DFT results

crystal  symmetry  theory  result
AlCu7Zn4  #2  r²SCAN  elastic constant (C11) 205 GPa; elastic constant (C12) 117 GPa; elastic constant (C13) 89.6 GPa; elastic constant (C22) 232 GPa; elastic constant (C23) 69.8 GPa; elastic constant (C33) 254 GPa
Br2Cl2W  #12  r²SCAN+U+rVV10 shifted to the HSE06 gap  calculated onset above band gap 1.11 eV; onset of direct absorption at 10 per μm 2.43 eV; direct absorption at 589 nm 0.14 per μm; efficiency of an ideal solar cell 0.5 μm thick by direct absorption 9.1 %
Ba2O5Pu  #15  r²SCAN  electron density of states mass 11 m_e; effective density of conduction states at 300 K 8.7e+20 per cm³; distance to the next conduction band of its spin 0.13 eV; hole mass 9.3 m_e; hole density of states mass 8.6 m_e; effective density of valence states at 300 K 6.3e+20 per cm³
CuGe2MgSr  #119  r²SCAN  absorption of a small sphere in water (400 to 700 nm) 14 μm²/μm³; absorption of a small sphere in water (700 to 1350 nm) 9.7 μm²/μm³